Calculated properties

According to r2SCAN+rVV10, GaGe2Bi (space group I-42d) has a D$_{calc}$ of 6.49 g/cm³, an E$_{hull}$ (compound itself excluded from the hull) of 108 meV atom⁻¹, a cohesive energy of 3.32 eV/atom and a DOS(E$_F$) of 0.07 per eV per atom.